Computed values

HSE run on wurtzite ZnO (P63mc), Mg on Zn's site next to a vacancy of Zn, charge +1, spin 3/2, about Cs symmetry, nucleus: Zn with 4 O at 1.94 to 2.01 Å, 3.97 Å from the atom with the most spin, mean of 2 alike (remark: the isotropic part lacks core polarization) finished: ⁶⁷Zn A-tensor principal value closest to zero = -5.32 MHz, intermediate-magnitude principal value of the ⁶⁷Zn hyperfine tensor = -5.80 MHz, ⁶⁷Zn principal hyperfine coupling constant (largest in magnitude) = -7.33 MHz